Computed values

* tetragonal V₅ZnGa₄ (space group P4/mmm, no. 123): DFT (r2SCAN) density 6.98 g/cm³, energy above competing phases -7 meV/atom, cohesive energy 3.90 eV/atom, states at Fermi level 0.42 per eV per atom